TaVN2 in Imm2, (100) surface, 5.8 Å film
functional: GGA-PBE
mean NN distance: 2.028 Å
slab thickness between the outermost nuclei: 4.213 Å
smallest interatomic separation: 1.968 Å

LaSi2NbO8 in I-4m2, (100) surface, 7.0 Å film
functional: GGA-PBE
mean NN distance: 1.739 Å
slab thickness between the outermost nuclei: 6.010 Å
smallest interatomic separation: 1.589 Å

CoPtAl2 in P21, (001) surface, 9.4 Å film
functional: GGA-PBEsol
mean NN distance: 2.417 Å
slab thickness between the outermost nuclei: 8.338 Å
smallest interatomic separation: 2.387 Å

rhombohedral ordered In₀.₅Al₀.₅P₀.₅As₀.₅(112̄0) slab in R3m, slab thickness = 12.2 Å
functional: GGA-PBEsol
mean NN distance: 2.437 Å
slab thickness between the outermost nuclei: 11.21 Å
smallest interatomic separation: 2.348 Å

Si2CGe in P3m1, (11-20) surface, 5.3 Å film
functional: GGA-PBE
mean NN distance: 1.995 Å
slab thickness between the outermost nuclei: 4.431 Å
smallest interatomic separation: 1.793 Å

trigonal ordered Cd₀.₅Hg₀.₅Te(112̄0) slab in P3m1, slab thickness = 9.2 Å
functional: GGA-PBEsol
mean NN distance: 2.758 Å
slab thickness between the outermost nuclei: 7.318 Å
smallest interatomic separation: 2.737 Å

trigonal WSTe in P3̄m1, ultrathin sheet, 5-layer
functional: PBE+D3(BJ)
mean NN distance: 2.523 Å
vertical distance between the top and bottom atoms: 29.41 Å
mean layer spacing: 6.501 Å

tetragonal KLiZnS₂(1 0 0) slab in I4̄m2, slab thickness = 3.9 Å
functional: GGA-PBEsol
mean NN distance: 2.412 Å
smallest interatomic separation: 2.225 Å

tetragonal bismuth oxyselenide(1 0 0) slab in I4/mmm, slab thickness = 7.7 Å
functional: GGA-PBEsol
mean NN distance: 2.305 Å
slab thickness between the outermost nuclei: 6.033 Å
smallest interatomic separation: 2.086 Å

tetragonal SnCuO₂ in P4mm, ultrathin sheet, 2-layer
functional: PBE+D3(BJ)
mean NN distance: 2.027 Å
vertical distance between the top and bottom atoms: 5.873 Å
mean layer spacing: 4.326 Å

Sn3Ge3H2, sheet, with F for the outermost H
functional: GGA-PBEsol
mean NN distance: 2.206 Å
vertical distance between the top and bottom atoms: 12.96 Å
first-neighbor distance from a substitutional site to the film's host atoms: 1.780 Å

ZrO2 in P42/nmc, (100) surface, 7.1 Å film
functional: DFT-LDA
mean NN distance: 1.984 Å
slab thickness between the outermost nuclei: 5.600 Å
smallest interatomic separation: 1.966 Å

trigonal Na₂LiGa₃S₃Se₃(101̄0) slab in P31m, slab thickness = 11.1 Å
functional: GGA-PBE
remark: doubtful: the cells may differ in a second way, such as a distortion that only some of them made, so their differences needn't come from the stated change
mean NN distance: 2.454 Å
slab thickness between the outermost nuclei: 12.59 Å
smallest interatomic separation: 2.321 Å

orthorhombic ordered Zr₀.₅Hf₀.₅O₂(0 1 0) slab in Pmmn, slab thickness = 3.5 Å
functional: r²SCAN
mean NN distance: 1.984 Å
slab thickness between the outermost nuclei: 1.896 Å
smallest interatomic separation: 1.972 Å

hexagonal WSn₂(0001) slab in P6₂22, slab thickness = 12.5 Å
functional: r²SCAN
mean NN distance: 2.786 Å
slab thickness between the outermost nuclei: 10.28 Å
smallest interatomic separation: 2.674 Å

rhombohedral BiSbSe₂Te in R3m, ultrathin sheet, 2-layer
functional: PBE+D3(BJ)
mean NN distance: 2.903 Å
vertical distance between the top and bottom atoms: 16.87 Å
mean layer spacing: 9.644 Å

monoclinic Au₃Ag(0 1 0) slab in C2/m, slab thickness = 7.2 Å
functional: GGA-PBEsol
mean NN distance: 2.791 Å
slab thickness between the outermost nuclei: 5.646 Å
smallest interatomic separation: 2.774 Å

zinc-blende ZnSe in F-43m, (110) surface, 10.0 Å film
functional: r²SCAN
mean NN distance: 2.412 Å
slab thickness between the outermost nuclei: 8.325 Å
smallest interatomic separation: 2.380 Å

hexagonal TiMoN₂(112̄0) slab in P6̄m2, slab thickness = 8.5 Å
functional: GGA-PBEsol
mean NN distance: 2.062 Å
slab thickness between the outermost nuclei: 7.023 Å
smallest interatomic separation: 1.968 Å

1T-PtSe2 in P-3m1, sheet, 3 layers
functional: PBE+D3(BJ)
mean NN distance: 2.520 Å
vertical distance between the top and bottom atoms: 12.41 Å
mean layer spacing: 4.903 Å

orthorhombic PdNiGe₂(1 0 0) slab in Pmn2₁, slab thickness = 7.0 Å
functional: GGA-PBEsol
mean NN distance: 2.366 Å
slab thickness between the outermost nuclei: 5.250 Å
smallest interatomic separation: 2.291 Å

monoclinic Na₂Ag₃Cl₅(0 1 0) slab in C2/m, slab thickness = 7.9 Å
functional: GGA-PBEsol
mean NN distance: 2.568 Å
slab thickness between the outermost nuclei: 6.451 Å
smallest interatomic separation: 2.385 Å

cubic CrAu₃(1 1 1) slab in Pm3̄m, slab thickness = 9.3 Å
functional: GGA-PBEsol
mean NN distance: 2.823 Å
slab thickness between the outermost nuclei: 7.044 Å
smallest interatomic separation: 2.819 Å

B2 YIr(1 1 0) slab, slab thickness = 9.6 Å
functional: r²SCAN
mean NN distance: 2.880 Å
slab thickness between the outermost nuclei: 7.376 Å
smallest interatomic separation: 2.823 Å

orthorhombic ordered PtGe₀.₅Si₀.₅(0 1 0) slab in Pmn2₁, slab thickness = 11.6 Å
functional: GGA-PBE
mean NN distance: 2.467 Å
slab thickness between the outermost nuclei: 10.76 Å
smallest interatomic separation: 2.375 Å

monoclinic LiInBr₂I₂ in P2/m, ultrathin sheet, 1 layer thick
functional: PBE+D3(BJ)
mean NN distance: 2.769 Å
vertical distance between the top and bottom atoms: 3.644 Å
a: 4.090 Å
cell length b: 6.887 Å

HfZrSe4 in P21/m, sheet, 2 layers
functional: PBE+D3(BJ)
mean NN distance: 2.673 Å
vertical distance between the top and bottom atoms: 9.274 Å
mean layer spacing: 6.077 Å

orthorhombic Ba₅P₄(0 0 1) slab in Pnma, slab thickness = 8.4 Å
functional: GGA-PBEsol
mean NN distance: 2.917 Å
slab thickness between the outermost nuclei: 6.604 Å
smallest interatomic separation: 2.252 Å

monoclinic GeSiN₂O(0 0 1) slab in P2₁, slab thickness = 9.6 Å
functional: GGA-PBEsol
mean NN distance: 1.700 Å
slab thickness between the outermost nuclei: 7.931 Å
smallest interatomic separation: 1.660 Å

trigonal ordered Cd₀.₇₅Zn₀.₂₅Se₀.₅Te₀.₅(112̄0) slab in P3m1, slab thickness = 11.1 Å
functional: GGA-PBE
mean NN distance: 2.639 Å
slab thickness between the outermost nuclei: 9.825 Å
smallest interatomic separation: 2.398 Å

tetragonal MnAu₂(0 0 1) slab in I4/mmm, slab thickness = 17.2 Å
functional: GGA-PBEsol
mean NN distance: 2.735 Å
slab thickness between the outermost nuclei: 15.75 Å
smallest interatomic separation: 2.728 Å

cubic stannous fluoride(1 1 1) slab in Fm3̄m, slab thickness = 16.7 Å
functional: GGA-PBEsol
remark: doubtful
mean NN distance: 2.386 Å
slab thickness between the outermost nuclei: 14.17 Å
smallest interatomic separation: 2.297 Å